Computed values

* CuAl2 (space group I4/mcm), pair of substitutional ruthenium (replacing copper) and interstitial nitrogen atoms, θ-type cell of 96 sites, r = 3.22 Å, 2 common host neighbours, 4 Al around N: DFT (r2SCAN) closest N-Al contact 1.88 Å